Crystal; System; Method; Remark; Result
pseudomorphic Mo on V(100); -; r²SCAN+rVV10; "this method missed its lab check on wetting; the slab's magnetism may be an artefact"; "energy per atom to add monolayer 1 from the unstrained bulk metal (negative if it wets) 0.27 eV; energy per atom to add monolayer 2 from the unstrained bulk metal 0.20 eV; energy per atom to add monolayer 3 from the unstrained bulk metal 0.25 eV; change in surface energy from the first monolayer, against the bulk metal 0.49 J/m²; binding energy per atom of the first monolayer against free atoms (positive if bound) 5.72 eV; energy per atom to bury the first monolayer under the substrate's top layer -0.34 eV"
amorphous indium gallium oxide with an atomic In:Ga ratio of 1:5; Ga atom (bonded to 4 O at 1.82 to 1.85 Å) (the higher in coupling of 2 such), defect-free, quenched sample 2; LAK on r²SCAN geometries; "such values missed their lab check; a learned potential made the glass"; quadrupole coupling C_Q of ⁷¹Ga -9.4 MHz
InGaZnO4 in the amorphous state; O atom (of those within 4 Å) whose 1s level changes most at an O vacancy (charge 0); LAK with a full core hole on r²SCAN geometries; "such values missed their lab check; a learned potential made the glass; some sites may ionize in a larger cell; some sites include a lasting rearrangement of the glass"; "shift of the centroid of the O K-edge absorption (relative to the same atom without the defect, mean over 64 sites) -0.06 eV; shift of the centroid of the O K-edge absorption (relative to the same atom without the defect, lowest of 64 sites) -0.56 eV; shift of the centroid of the O K-edge absorption (relative to the same atom without the defect, highest of 64 sites) 0.63 eV; scatter (1σ) of the shift of the centroid of the O K-edge absorption (over 64 sites) 0.22 eV; shift of the centroid of the O K-edge absorption (relative to the same atom without the defect, mean over the 3 sites where it's bonded to 2 Ga and 1 Zn) -0.19 eV; shift of the centroid of the O K-edge absorption (relative to the same atom without the defect, mean over the 6 sites where it's bonded to 1 Ga and 2 Zn) 0.11 eV"
clean TiN(100) surface; "MoOCl4 adsorbed on a full inhibitor layer of aniline (bound by aniline → C6H6N* + ½ H2; 4.5 per nm²), less one molecule per cell,, 1.78 nm² cell"; r²SCAN+rVV10; -; "shortest distance from the molecule's Cl to the surface's Ti 2.40 Å; shortest distance from the molecule's O to the surface's Ti 1.91 Å; height of the precursor's Mo above the undisturbed layer's top heavy atom -3.6 Å; net Bader charge of the adsorbed molecule -1.67 e"
gas-phase ion-pair formation e⁻ + MoO(NMe2)2 → Mo(NMe2)2⁺ + O⁻ + e⁻; -; B2GP-PLYP-D3(BJ)//ωB97X-D3(BJ); not checked against measurements; thermochemical threshold energy at 0 K 11.39 eV
clean monoclinic HfO2(-111) surface; reaction Hf(SCH3)* + CH3SH(g) → Hf(SCH3)2* + H* (on O) at a top Hf atom (originally bonded to 6 O), 1.31 nm² cell; HSE06-D3(BJ)//r²SCAN+rVV10; not checked against measurements; reaction energy of the ligand's uptake -1.55 eV
a-Al2O3 with a surface OH coverage of 7.2 per nm²; reaction O-H* + Hf(OiPr)4 → O-Hf(OiPr)3* + iPrOH (Hf(OiPr)4 = tetraisopropoxohafnium), 2.22 nm² cell; HSE06-D3(BJ)//r²SCAN+rVV10; "not checked against measurements; one patch of a glass that a learned potential made; the slab has a lower form"; "reaction energy (from the separated reactants to the adsorbed products) -2.91 eV; reaction energy (from the separated reactants to the separated products) -2.20 eV; desorption energy of the gaseous product 0.71 eV"
gas-phase dissociative electron attachment e⁻ + SnMe3(OiPr) → SnMe3 + OiPr⁻; -; ωB97M-V//ωB97X-D3(BJ); not checked against measurements; thermochemical threshold energy at 0 K 1.85 eV
Hf(NH)Br* → HfNBr* + H* on Hf/N-terminated HfN(100); -; harmonic transition-state theory on rev-vdW-DF2; "this method missed its lab check on barriers; the program warned about an electronic state; the barrier may be too low, as DFT didn't follow the whole path"; "log10 of the forward rate constant in s⁻¹ (200 °C) 2.0; log10 of the forward rate constant in s⁻¹ (300 °C) 3.9; log10 of the forward rate constant in s⁻¹ (400 °C) 5.2; log10 of the backward rate constant in s⁻¹ (300 °C, per site at unit coverages) 7.3"
gas-phase dissociative electron attachment e⁻ + Ti(OtBu)3 → Ti(OtBu)2⁻ + OtBu; -; r²SCAN-D4//ωB97X-D3(BJ); not checked against measurements; thermochemical threshold energy at 0 K 4.31 eV
surface reaction SiH2Br2_ads → SiH2Br_ads + Br_ads on single-crystal Mo(110); -; rev-vdW-DF2; "it probably has a faster way to split; further bonds break past the saddle"; "Si-Br distance in the transition state (breaking bond) 2.69 Å; magnitude of the transition state's imaginary frequency (rigid slab) 64 cm-1; net Bader charge on the adsorbate in the transition state -0.95 e; zero-point correction to the forward barrier -0.05 eV"
interstitial Cl in amorphous In-Ga-Zn oxide (In:Ga:Zn = 1:1:4); charge -1, as a chloride ion, with Cl bonded to Zn at 2.39 Å, Zn at 2.46 Å, Zn at 2.66 Å; DFT-r2SCAN; a learned potential made the glass; "highest harmonic wavenumber of the defect's atoms, with the host held 231 cm-1; Bader charge of that Cl -0.67 e"
amorphous multicomponent oxide with In, Ga and Zn cations in a mole ratio of 1:4:1; "O atom (bonded to 2 Ga and 1 Zn; 3.46 Å from the defect) at an O vacancy (charge 0; the missing O was bonded to 3 Ga; nearest metals Ga at 1.6 Å, Ga at 1.7 Å, Ga at 2.4 Å, Ga at 2.8 Å and Ga at 3.2 Å)"; HSE06 on r²SCAN geometries; "such values missed their lab check; a learned potential made the glass"; quadrupole coupling C_Q of ¹⁷O 5.93 MHz
hydroxylated α-cristobalite SiO2(101) with 4.9 single silanols per nm²; "reaction O-Mo(NMe2)3* + H2O → O-Mo(NMe2)2(OH)* + HNMe2 (co-reactant's ligand exchange; following O-H* + Mo(NMe2)4 → O-Mo(NMe2)3* + HNMe2; the grafted Mo is bonded to one O of the surface), 1.63 nm² cell"; transition-state theory on rev-vdW-DF2//r²SCAN+rVV10; "r2SCAN+rVV10 missed its lab check on barriers; a lower path may exist; the products lie above the transition state"; "log10 of the rate of crossing the barrier in s⁻¹ (from the gas at 1 Torr, per free site, 100 °C) 4.5; log10 of the rate of crossing the barrier in s⁻¹ (from the gas at 1 Torr, per free site, 200 °C) 3.8; log10 of the rate of crossing the barrier in s⁻¹ (from the gas at 1 Torr, per free site, 300 °C) 3.3; log10 of the rate of crossing the barrier in s⁻¹ (from the gas at 1 Torr, per free site, 400 °C) 3.0; log10 of the rate constant of crossing the barrier in s⁻¹ (from the adsorbed state, 100 °C) 8.3; log10 of the rate constant of crossing the barrier in s⁻¹ (from the adsorbed state, 200 °C) 9.0"
the reaction Ru(chd)(CO)* → Ru(chd)* + CO* on Al-terminated RuAl(100); chd: 1,3-cyclohexadiene; harmonic transition-state theory on optB88-vdW//rev-vdW-DF2; "the same calculation in rev-vdW-DF2 missed its lab check on barriers; the saddle has no imaginary mode on a rigid slab"; "log10 of the forward rate constant in s⁻¹ (200 °C) -4.1; log10 of the forward rate constant in s⁻¹ (300 °C) -1.2; log10 of the forward rate constant in s⁻¹ (400 °C) 0.8; log10 of the backward rate constant in s⁻¹ (300 °C, per site at unit coverages) 6.9"
isolated neutral Mg–In atom pair; lowest electronic state found, relative to the separate atoms; scalar-relativistic CCSD(T); not checked against measurements; "interaction energy (0.5 Å apart) 1127.2 eV; interaction energy (0.6 Å apart) 645.8 eV; interaction energy (0.7 Å apart) 397.6 eV; interaction energy (0.8 Å apart) 257.6 eV; interaction energy (0.9 Å apart) 164.7 eV; interaction energy (1 Å apart) 103.9 eV"
gas-phase dissociative ionization e⁻ + InMe2(tBu) → InMe2⁺ + tBu + 2 e⁻; -; PBE0-D3(BJ)//ωB97X-D3(BJ); not checked against measurements; thermochemical threshold energy at 0 K 7.82 eV
an extra Al atom in amorphous Al2SiO5; charge 0, mean over cells' lowest sites; DD-PBE0 on r²SCAN geometries; "not checked against measurements; a learned potential made the glass"; solution energy (against a free Al atom) -1.84 eV
gallium nitride (GaN); complex of a N interstitial and Ge incorporated on the Ga sublattice, charge 0, Cs symmetry, local vibrational mode: the 2nd highest of 5, mostly of atoms other than the defect's N; DFT-r2SCAN; -; "isotope shift of the harmonic wavenumber (¹⁵N in place of ¹⁴N at the defect's N) -1.3 cm-1; isotope shift of the harmonic wavenumber (¹⁵N in place of ¹⁴N at an N 1.43 Å from the defect's N) -27.1 cm-1"
Al-doped HfO2/SiO2 gate stack on Si(001); "O atom (bonded to 4 Hf at 2.08 to 2.42 Å; 4.8 Å into the amorphous HfO2 from the SiO2/HfO2 interface nearest the channel's upper face) in a stack"; PBEsol ΔSCF on HSE06 geometries; "atoms' shifts narrowly missed their lab check; one small model of the interface; a final state kept from drawing electrons into an empty level; includes this model's interface dipole"; "core-level O 1s binding-energy shift (relative to the mean line inside the amorphous SiO2 on the channel's upper face) -0.79 eV; initial-state part of the O 1s shift (relative to the mean line inside the amorphous SiO2 on the channel's upper face) 0.61 eV; final-state (screening) part of the O 1s shift (relative to the mean line inside the amorphous SiO2 on the channel's upper face) -1.40 eV"
H2S-covered zinc-blende ZnS(110) (one molecule per topmost Zn, degree of dissociation into SH and H equal to 1/3); "band of the rock of SH2 bonded to Zn (mixed with the wag of SH2 bonded to Zn; the higher in wavenumber of 2 such; one mode per cell), 1.2 nm² cell"; DFT-PBEsol; "not checked against measurements; rough, from few k-points"; infrared intensity (per cell, summed over both in-plane directions) 1.7 km/mol
aqueous cleavage of the Si-Cl bond of Si(OSiH3)3-Cl (a cluster model of SiO2 with leftover Cl) by F⁻; 3 further explicit waters, etchant at 1 mol/L, associative path; ωB97M-V/SMD//B3LYP-D4; "this method missed its lab check; rough, as its top isn't a saddle"; "Gibbs energy barrier at 25 °C (largest rise from the reactants or any minimum reached first) 43.4 kJ/mol; log10 of the Eyring rate per bond in s⁻¹ (25 °C, 1 mol/L of etchant) 5.2"
surface reaction CF3_ads → CF2_ads + F_ads on single-crystal W(110); -; r²SCAN+rVV10//rev-vdW-DF2; not checked against measurements; reaction energy (each species adsorbed separately) -1.04 eV
near-interface oxygen vacancy in a-HfO2/a-In2O3; 0.7 Å into the amorphous HfO2 from interface 2, total charge 0, reaction: the O vacancy + H2 → 2 H on its cations; HISS + transition-state theory with a kT/h prefactor; "one path at one site in one model; the H2 is bound to the site; may include a change elsewhere in the stack; not checked against measurements"; "log10 of the zero-point-corrected reverse rate per second (at 125 °C) -2.8; log10 of the zero-point-corrected reverse rate per second (at 400 °C) 3.9"